Simulation summary

Calculations on a surface O atom (bonded to 3 Al; accepting an H bond from O; 2.9 Å below the adsorbate-free surface's top heavy atom) beside intact adsorbed thiophene on amorphous Al$_{2}$O$_{3}$ bearing 7.2 OH groups per square nanometer (surface coverage 0.90 nm⁻²) with r2SCAN+rVV10 (remark: one small patch, and a learned potential made the glass; the surface is metastable, as it has a lower form; a bond of the surface opens) yield a d$_{min}$(O–Al) of 1.78 Å, an O-Al bond length (max) of 1.99 Å and a hydrogen-bond distance to the H of the donor O–H group of 1.52 Å.